Computed values

According to transition-state theory on optB88-vdW//r2SCAN+rVV10, the reaction Hf(OiPr)4 → Hf(OiPr)3* + OiPr* (Hf(OiPr)4 = tetraisopropoxohafnium) on clean (100)-oriented TiN surface (surface cell area 1.78 nm², p = 10 Pa) (remark: r2SCAN+rVV10 missed its lab check on sticking probabilities; with estimated vibrations) has a log10 of the rate constant of the reaction from the adsorbed state in s⁻¹ (250 °C) of -5.1.

According to transition-state theory on rev-vdW-DF2//r2SCAN+rVV10, the reaction [C4H9S]* + Ta(NMe2)5 → NMe2* + [C4H9S]Ta(NMe2)4 (Ta(NMe2)5 = pentakis(dimethylamido)tantalum) at a full inhibitor layer of butanethiol (bound by BuSH → C4H9S* + ½ H2; 5.7 per nm²) on clean ruthenium (0001) surface (surface cell area 1.57 nm², p = 10 Pa) (remark: not checked against measurements; a surface atom is drawn up, over an unknown barrier; an inhibitor lifts off the surface, over an unknown barrier; from a constrained structure, not a true saddle; with estimated vibrations) has a log10 of the rate constant of the reaction from the adsorbed state in s⁻¹ (250 °C) of -71.5.

According to transition-state theory on ωB97M-V//r2SCAN+rVV10, the reaction O-H* + Ru(C6H6)(chd) → O-Ru(chd)(C6H6·H)* (Ru(C6H6)(chd) = (benzene)(1,3-cyclohexadiene)ruthenium) on a-Al2O3 (7.2 OH/nm²) (surface cell area 1.11 nm², p = 10 Pa) (remark: r2SCAN+rVV10 missed its lab check on sticking probabilities; a lower path may exist; includes a surface proton's move; one patch of a glass that a learned potential made; the slab has a lower form; with estimated vibrations) has a log10 of the rate constant of the reaction from the adsorbed state in s⁻¹ (250 °C) of -11.9.

At the transition-state theory on rev-vdW-DF2//r2SCAN+rVV10 level, the reaction Ru(EtCp)(dmpd) → Ru(dmpd)* + EtCp* (Ru(EtCp)(dmpd) = (2,4-dimethylpentadienyl)(ethylcyclopentadienyl)ruthenium) on bare Cu(111) (0.88 nm² cell, gas at 10 Pa) (remark: this method missed its lab check on sticking probabilities; crowded by its periodic images; the saddle covers only part of the step; with estimated vibrations) shows a log10 of the rate constant of the reaction from the adsorbed state in s⁻¹ (250 °C) of -0.9.

At the transition-state theory on rev-vdW-DF2//r2SCAN+rVV10 level, the reaction C6H6N* + H2 → aniline + H* at a full inhibitor layer of aniline (bound by aniline + OH* → C6H6N* + H2O; 2.3 per nm²) on hydroxylated m-ZrO2(-111) surface (4.5 bridging OH/nm²) (surface cell area 1.33 nm², p = 10 Pa) (remark: r2SCAN+rVV10 missed its lab check on layers' densities and losses; with estimated vibrations) shows a log10 of the rate constant of the reaction from the adsorbed state in s⁻¹ (250 °C) of 2.3.

According to transition-state theory on rev-vdW-DF2//r2SCAN+rVV10, the reaction Ru(tmm)(CO)3 → C7H5O3Ru* + H* (by C-H scission; Ru(tmm)(CO)3 = tricarbonyl(trimethylenemethane)ruthenium) at a full inhibitor layer of butanal (bound by butanal → C4H7O* + ½ H2; 4.0 per nm²) on clean tungsten (110) surface (surface cell area 1.48 nm², p = 10 Pa) (remark: not checked against measurements; an unconfirmed saddle; the inhibitors move aside, over an unknown barrier; with estimated vibrations) has a log10 of the rate constant of the reaction from the adsorbed state in s⁻¹ (250 °C) of -8.6.

At the transition-state theory on ωB97M-V//r2SCAN+rVV10 level, the reaction [C4H9S]* + Hf(MeCp)2Me2 → Me* + [C4H9S]Hf(MeCp)2Me (Hf(MeCp)2Me2 = dimethylbis(methylcyclopentadienyl)hafnium) at a full inhibitor layer of butanethiol (bound by BuSH + OH* → C4H9S* + H2O; 3.3 per nm²), less one molecule per cell, on a-HfO2 (6.7 OH/nm²) (surface cell area 1.19 nm², p = 10 Pa) (remark: not checked against measurements; one patch of a glass that a learned potential made; with estimated vibrations) shows a log10 of the rate constant of the reaction from the adsorbed state in s⁻¹ (250 °C) of 0.4.

At the transition-state theory on rev-vdW-DF2//r2SCAN+rVV10 level, the reaction Ru(PhEt)(Et-chd) → Ru(PhEt)* + Et-chd (Ru(PhEt)(Et-chd) = (1-ethyl-1,4-cyclohexadiene)(ethylbenzene)ruthenium) on β-Si3N4(0001) with 6.0 OH and 6.0 NH per nm² (1.50 nm² cell, gas at 10 Pa) (remark: this method missed its lab check on sticking probabilities; a lower path may exist; from a constrained structure, not a true saddle; the slab has a lower form; with estimated vibrations) shows a log10 of the rate constant of the reaction from the adsorbed state in s⁻¹ (250 °C) of -16.3.

At the transition-state theory on rev-vdW-DF2//r2SCAN+rVV10 level, the reaction BCl3 → BCl2* + Cl* (opening one of the surface's Si-Si bonds) on H-terminated Si(100)-(2×1), one H per surface dimer atom (surface cell area 1.18 nm², p = 10 Pa) (remark: this method missed its lab check on sticking probabilities; with estimated vibrations) shows a log10 of the rate constant of the reaction from the adsorbed state in s⁻¹ (250 °C) of -5.2.

At the transition-state theory on rev-vdW-DF2//r2SCAN+rVV10 level, the reaction CF3C2H4SH → C3H4F3S* + H* (by C-H scission) on clean molybdenum (110) surface (surface cell area 1.12 nm², p = 10 Pa) (remark: this method missed its lab check on sticking probabilities; with estimated vibrations) shows a log10 of the rate constant of the reaction from the adsorbed state in s⁻¹ (250 °C) of 7.1.

At the transition-state theory on rev-vdW-DF2//r2SCAN+rVV10 level, the reaction [C4H9S]* + Ru(EtCp)2 → EtCp* + [C4H9S]Ru(EtCp) (Ru(EtCp)2 = bis(ethylcyclopentadienyl)ruthenium) at a full inhibitor layer of butanethiol (bound by BuSH + OH* → C4H9S* + H2O; 5.7 per nm²), less one molecule per cell, on wurtzite-structure (B4) CoO(0001) with 5.7 bridging OH per nm², standing in for the native oxide of cobalt (surface cell area 1.40 nm², p = 10 Pa) (remark: not checked against measurements; from a constrained structure, not a true saddle; its electronic state is in doubt; this method nearly closes the oxide's gap; with estimated vibrations) shows a log10 of the rate constant of the reaction from the adsorbed state in s⁻¹ (250 °C) of -47.8.

According to transition-state theory on optB88-vdW//r2SCAN+rVV10, the reaction [C4H12NSi]* + Ru(tmm)(CO)3 → [C4H12NSi]Ru(tmm)(CO)2* + CO (Ru(tmm)(CO)3 = tricarbonyl(trimethylenemethane)ruthenium) at a full inhibitor layer of bis(dimethylamino)dimethylsilane (bound by SiMe2(NMe2)2 + H* → SiC4H12N* + C2H7N; 3.1 per nm²), less one molecule per cell, on a-Ta2O5 (4.7 OH/nm²) (surface cell area 1.27 nm², p = 10 Pa) (remark: not checked against measurements; an unconfirmed saddle; one patch of a glass that a learned potential made; the slab has a lower form; with estimated vibrations) has a log10 of the rate constant of the reaction from the adsorbed state in s⁻¹ (250 °C) of -5.2.